First-principles data

formula & symmetry & case & method & remark & result \\
\hline
tetragonal SrTiO3 & I4/mcm & F on O's site next to Mg on Ti's site, charge 0, spin 1/2, on the O site with 4 Sr and 2 Ti at a mean 2.49 Å, about C1 symmetry, nucleus: Sr with 11 O at 2.61 to 2.92 Å and 1 F at 2.97 Å, 2.72 Å from the atom with the most spin & HSE & this charge is never the stable one; some of the distortion may be the host's own; the isotropic part lacks core polarization & isotropic ⁸⁷Sr hyperfine coupling a 3.48 MHz; axial ⁸⁷Sr hyperfine coupling b (A∥ = a + 2b) -0.43 MHz \\
AlN & P6₃mc, No. 186 & ordered alloy with Be substituting for 1 of 8 Al atoms, wurtzite phase, neutral Al₇BeN₈ cell with P3m1 symmetry, under uniaxial tensile stress in the [0001] direction & r²SCAN & the cell distorts with no load, and only one orientation of that was followed & transverse strain (perpendicular to the load and to [2-1-10], at 15% tensile strain) -1.4 %; transverse strain (perpendicular to the load and to [2-1-10], at 16.5% tensile strain) -1.4 %; transverse strain (perpendicular to the load and to [2-1-10], at 17.5% tensile strain) -1.4 %; transverse strain (perpendicular to the load and to [2-1-10], at 18.8% tensile strain) -1.3 %; transverse strain (perpendicular to the load and to [2-1-10], at 20% tensile strain) -1.2 % \\
Pca2₁ Hf₀.₅Zr₀.₅O₂ with 3.12% Sr on cation sites, compensated by vacancies on 1.56% of O sites & - & ε = 0% (biaxial), (111) film, Zr₁₆Hf₁₅SrO₆₃ SQS supercell, uniform P reversal, spacer and polar layers trading places & r2SCAN+rVV10 & - & volume per cation site (at the transition state) 33.82 Å³; theoretical band gap (at the transition state) 4.3 eV \\
amorphous In-Ga oxide (In:Ga = 1:1) & - & O atom (bonded to 1 In and 2 Ga; 2.96 Å from the defect) at an O vacancy holding one H (charge +1; as H on metal; the missing O was bonded to 1 In and 2 Ga; nearest metals Ga at 1.9 Å, In at 2.3 Å, Ga at 2.8 Å, In at 3.5 Å and In at 3.6 Å) & LAK on r2SCAN geometries & such values missed their lab check; a learned potential made the glass & quadrupole coupling C_Q of ¹⁷O 3.44 MHz \\
gas-phase ligand exchange between Hf(CH₃)₂F₂ and Al(CH₃)₃ to form Hf(CH₃)₃F and Al(CH₃)₂F & - & - & collision-limit rate theory on PW6B95-D3(BJ)//ωB97X-D3(BJ) & not checked against measurements; no saddle was found, and the real rate may be far lower & log10 of an upper bound on the rate constant in cm³ molecule⁻¹ s⁻¹ (100 °C, high-pressure limit) -13.2; log10 of an upper bound on the rate constant in cm³ molecule⁻¹ s⁻¹ (200 °C, high-pressure limit) -12.2; log10 of an upper bound on the rate constant in cm³ molecule⁻¹ s⁻¹ (300 °C, high-pressure limit) -11.5; log10 of an upper bound on the rate constant in cm³ molecule⁻¹ s⁻¹ (400 °C, high-pressure limit) -11.0 \\
tetragonal ZrO₂ & P4₂/nmc, No. 137 & tetragonal cell, [100] tension, otherwise stress-free & r²SCAN & this method missed its lab check; the functionals may not fail in the same way; in r2SCAN an instability sets in before the peak & ideal tensile strength (first peak of the true stress) 28.0 GPa; ratio of the ideal strength to the Young's modulus 0.119 \\
zinc-blende CdTe & F-43m & interstitial H & DD-RSH-CAM & spin-orbit coupling matters here, and is left out; this method missed its lab check & transition level above valence band (+1/-1) 1.45 eV; transition level below conduction band (+1/-1) 0.51 eV \\
dimerized Si(100)-(2×1) with one terminal Si-F bond per dimer atom & - & etch step (*Si)2(*SiF)SiF + HF(g) → (*Si)2SiF2 + *SiHF (HF breaking the Si-Si dimer bond; biaxially strained by +2%), cell area 1.23 nm² & transition-state theory on HSE06-D3(BJ)//r2SCAN+rVV10 with a ωB97M-V cluster correction & r2SCAN+rVV10 missed its lab check on barriers & log10 of the rate constant of crossing the barrier in s⁻¹ (from the adsorbed state, 25 °C) -13.4; log10 of the rate constant of crossing the barrier in s⁻¹ (from the adsorbed state, 250 °C) -2.3; log10 of the rate constant of crossing the barrier in s⁻¹ (from the adsorbed state, 600 °C) 3.5 \\
BAs & F-43m & in uniaxial strain normal to (110), lateral lattice held & r²SCAN & - & true tensile stress (at 18% tensile strain) 31.9 GPa; true tensile stress (at 21% tensile strain) 33.2 GPa; true tensile stress (at 24% tensile strain) 33.7 GPa; true tensile stress (at 27% tensile strain) 33.4 GPa; true tensile stress (at 30% tensile strain) 32.5 GPa \\
reaction H2* → 2 H* on Ru/Si-terminated CsCl-type RuSi(110) precovered with 6.2 P per nm² & - & supercell area of 0.97 nm² & rev-vdW-DF2 & not checked against measurements & reaction energy (each species adsorbed separately) -0.04 eV \\
ordered Hf₀.₅Zr₀.₅O₂ & Pc, No. 7 & defect pair of a Ta atom occupying a Hf lattice site and an O monovacancy (Ta_Hf–V_O), polar orthorhombic phase, Hf and Zr in alternate (001) planes, charge 0, spin 1/2, on the O site with 2 Hf and 2 Zr at a mean 2.19 Å, about C1 symmetry, nucleus: Ta with 6 O at 2.03 to 2.18 Å, part of the defect and with the most spin & HSE & transition-metal guests' couplings missed their lab check; much of the isotropic part may be the PAW potential's error; the PAW potential made test molecules' isotropic parts too large; the orbital term is left out, and may be large; the isotropic part lacks core polarization; in a test radical the isotropic part was over 25% off the all-electron value & isotropic ¹⁸¹Ta hyperfine coupling a -262 MHz \\
Ga dangling bond with three N back-bonds plus an added Cl atom near the interface between SiO₂ and GaN(11̄00) & - & 0.6 Å deep in GaN, measured from interface 1 & r²SCAN & one site in one model; the site was built around H, so may be tight; a lower structure may be missing; not checked against measurements & passivation reaction energy (negative if exothermic) exchanging atoms with Cl2 molecules (Fermi level at mid-gap of GaN) -0.79 eV; passivation reaction energy (negative if exothermic) from HCl, releasing 1/2 H2 (Fermi level at mid-gap of GaN) 0.18 eV \\
argutite (GeO₂) & - & oxygen monovacancy (V_O), 1 × 10²⁰ neutral defects per cubic centimeter & PBEsol (partly with r2SCAN force constants) + T-matrix and Boltzmann transport & the same calculation in r2SCAN missed its lab check; a lower structure may have been missed; this charge state may not be the stable one & lattice thermal conductivity at 300 K (perpendicular to c) 25.1 W/(m K); lattice thermal conductivity at 300 K (along c) 41.6 W/(m K) \\
Si₃N₄(0001) (β phase) covered by NH₂ at 6.0 per nm² and NH at 6.0 per nm² & - & etch step (*N)2SiF2 + HF(g) + HF(g) → (*N)SiF3 + *NH + HF(g) (HF breaking the Si-N back bond, with a second HF as the proton's relay; once the site has reacted with 1 HF; the site also has a dative bond to *NH2), 1.50 nm² supercell & RPBE//r2SCAN+rVV10 & not checked against measurements; a better way to the gas may need less & desorption energy of the gaseous product 0.24 eV \\
cubic AlMo₃ & Pm3̄n, No. 223 & Pt diffusing by the vacancy mechanism, substitutional on the Mo site, paired with V_Mo & optB86b-vdW on r2SCAN geometries & not checked against measurements & solute-vacancy binding energy (positive if they attract) 0.99 eV \\
m-ZrO₂ (1̄11) slab in vacuum (P21/c, 6 cation layers) & - & both faces carrying 2 H₂O each, Gd-doped (2 Gd for Zr, 1 V_O) per 44 Å² cell, dopants in the outermost cation plane & r2SCAN on r2SCAN+rVV10 geometries & not checked against measurements & solution energy (taking up bixbyite Gd2O3 and giving off monoclinic ZrO2) -0.204 eV per Gd \\
amorphous In-Ga-Zn oxide (In:Ga:Zn = 1:3:6) & - & Ga atom (bonded to 4 O at 1.83 to 1.87 Å) (the lower in coupling of 2 such), defect-free, quenched sample 7 & r2SCAN with semicore states & such values missed their lab check; a learned potential made the glass & quadrupole coupling C_Q of ⁷¹Ga -8.1 MHz \\
zincblende BP & F4̄3m, No. 216 & Sr atom occupying a B lattice site (Sr_B), under the most favourable growth conditions for the dopant, Δμ_Sr = -1.94 eV and Δμ_B = -0.44 eV relative to the elemental phases & r2SCAN with HSE06 band edges & not converged with the cell's size; not checked against measurements & formation energy with Fermi level at valence band top (charge +1) 8.67 eV; formation energy with Fermi level at valence band top (charge 0) 9.18 eV; formation energy with Fermi level at valence band top (charge -1) 10.36 eV; formation energy with Fermi level in mid gap 9.18 eV \\
gas-phase reaction HfCl4 + SiH3OSiOSiH3 → Hf(SiCl(OSiH3)2)Cl3 & - & second reactant: a molecular model of a twofold Si, which is a silylene; surface modeled: silica & r2SCAN-D4//ωB97X-D3(BJ) & not checked against measurements; the new group bends back onto the metal, which a surface may not allow & reaction enthalpy at 298 K -57.6 kJ/mol \\
α-Al₂O₃ & - & defect pair of a Ca atom occupying an Al lattice site and a F atom occupying an O lattice site (Ca_Al–F_O), charge state -2 & r²SCAN & such values missed their lab check & initial-state O 1s binding-energy shift from the perfect crystal (one atom 3.1 Å from the defect's centre, the 2nd highest in value of 3 sorts there) -0.89 eV; initial-state O 1s binding-energy shift from the perfect crystal (one atom 3.1 Å from the defect's centre, the highest in value of 3 sorts there) -0.77 eV; initial-state O 1s binding-energy shift from the perfect crystal (one atom 3.4 Å from the defect's centre) -1.36 eV; initial-state O 1s binding-energy shift from the perfect crystal (one atom 3.6 Å from the defect's centre) -0.60 eV \\
baddeleyite-type HfO₂ & - & defect pair of a Ba atom occupying a Hf lattice site and a Sn atom occupying a Hf lattice site (Ba_Hf–Sn_Hf), charge -1, spin 1/2, about C1 symmetry, nucleus: Ba with 8 O at 2.38 to 3.21 Å, part of the defect, 4.43 Å from the atom with the most spin & PBEsol on HSE06 geometries & - & quadrupole coupling eQVzz/h of ¹³⁷Ba -116 MHz; net spin on the atom (in its Voronoi cell) 0.025 electrons \\
a-ZrO₂/a-SiO₂ stack & - & Zr atom (bonded to 7 O at 1.98 to 2.39 Å; 2.9 Å from the defect's centre; 0.9 Å into the amorphous ZrO2 from the interface) at an O vacancy (charge +1; spin moment 1 μB; 2.8 Å into the amorphous ZrO2 from the interface) in a stack & HSE06 ΔSCF & atoms' shifts narrowly missed their lab check; one small model of the interface; the mean of any spin-split line; includes a wider rearrangement of the stack; atoms move off their sites & core-level Zr 3d binding-energy shift (relative to the same atom without the defect) -1.12 eV \\
a-GaZnO (Ga:Zn = 2:1) & - & Zn atom (with a share of the trapped electrons; neighbours O at 1.98, 2.02 and 2.09 Å; nearest metal Ga at 2.37 Å; 3.27 Å from the defect) at interstitial H (charge -1; as a hydroxyl; nearest metals Ga at 2.4 Å, Ga at 2.4 Å, Ga at 2.6 Å, Ga at 2.9 Å and Ga at 3.0 Å) & LAK on r2SCAN geometries & such values missed their lab check; a learned potential made the glass; metals trap two of the electrons; includes a lasting rearrangement of the glass & quadrupole coupling C_Q of ⁶⁷Zn -22.3 MHz; field-gradient asymmetry η 0.59 \\
aqueous equilibrium [Cu(C10H12N2O8)]²⁻ + H2O ⇌ [Cu(C10H12N2O8)(OH)]³⁻ + H⁺ & - & ligand, in any protonation state: ethylenediaminetetraacetate & LC-ωPBE-D3(BJ)/SMD//B3LYP-D4 with no outer waters and a literature proton hydration energy & the same calculation in ωB97M-V/SMD missed its lab check; the method's mean absolute error on like measurements is 4.1 log units & pKa at 25 °C 20.3 \\
CHCCHCHCHC adsorbed on the N/Ti-terminated TiN(100) surface & - & - & r2SCAN+rVV10//rev-vdW-DF2 & the same calculation in rev-vdW-DF2 missed its lab check & formation energy (against CH4(g) and H2(g)) 10.01 eV \\
wurtzite-structure AlN containing 8.33 at.% beryllium and 8.33 at.% zirconium relative to total cations & - & fully relaxed, one Al₄₀Be₄Zr₄N₄₈ SQS, uniform switching through the layered hexagonal (P6_3/mmc) structure & HSE06 on r2SCAN+rVV10 geometries & not checked against measurements & switching barrier 174.4 meV per formula unit \\
the reaction Al(CH3)2Cl* → Al(CH3)2* + Cl* on Al/Ni-terminated NiAl(110) precovered with 3.7 (Cp) per nm² & - & 1.64 nm² cell & harmonic transition-state theory on optB88-vdW//rev-vdW-DF2 & the same calculation in rev-vdW-DF2 missed its lab check on clean surfaces' barriers; only an estimate, as no saddle converged; may be too fast, as any rise to the separated fragments isn't counted & log10 of the forward rate constant in s⁻¹ (200 °C) 2.6; log10 of the forward rate constant in s⁻¹ (300 °C) 4.3; log10 of the forward rate constant in s⁻¹ (400 °C) 5.5; log10 of the reaction probability per collision from the gas (300 °C, if the layer doesn't block it) -6.1 \\
c-In₂O₃ & - & La atom occupying an In lattice site (La_In), In position of site symmetry C2, defect charge +2 & HSE06 (partly with r2SCAN force constants) + T-matrix & not checked against measurements; the defect's scattering is probably a little low; a charged defect's resonance can depend on the cell's size & lowest resonant phonon-scattering frequency (sharp or broad, from the scattering phase shifts) 1.9 THz \\
a-InZnO (In:Zn = 1:2) & - & Zn atom (with a share of the trapped electrons; neighbours O at 1.97, 2.01 and 2.43 Å; nearest metal Zn at 2.43 Å; 1.48 Å from the defect) at an O vacancy (charge 0; the missing O was bonded to 1 In and 3 Zn; nearest metals Zn at 1.5 Å, Zn at 1.7 Å, Zn at 1.8 Å, In at 2.8 Å and In at 2.9 Å) & r²SCAN & a learned potential made the glass & gain of s electrons in the atom's sphere (relative to the same atom without the defect) 0.12 \\
amorphous InGaZnO_x (In/Ga/Zn molar ratio 1/4/1) & - & Ga atom (bonded to 5 O at 1.83 to 2.17 Å) (the lower in coupling of 2 such), pristine, quenched model 7 & LAK on r2SCAN geometries & such values missed their lab check; a learned potential made the glass & quadrupole coupling C_Q of ⁷¹Ga 18.0 MHz \\
4H-SiC & P6₃mc, No. 186 & defect pair of a Be atom occupying a Si lattice site and a vanadium atom occupying a Si lattice site, 4H polytype, charge -2, spin 1/2, on the hexagonal site of Si and the quasi-cubic site of Si, about Cs symmetry, nucleus: Si with 4 C at 1.85 to 1.89 Å, 3.15 Å from the atom with the most spin, mean of 2 alike & DD-PBE0 on HSE06 geometries & the isotropic part lacks core polarization & isotropic ²⁹Si hyperfine coupling a -20.3 MHz; axial ²⁹Si hyperfine coupling b (A∥ = a + 2b) -1.29 MHz \\
one CO₂ molecule on free-standing monolayer h-BN with a 13-atom hole (the three rings about one B) whose 9 rim atoms each carry one H & - & - & rev-vdW-DF2 on r2SCAN+rVV10 geometries & r2SCAN+rVV10 missed its lab check on the few such cases measured; partly strain, at r2SCAN+rVV10's lattice constant & barrier to pass through the sheet from its physisorption well 0.070 eV \\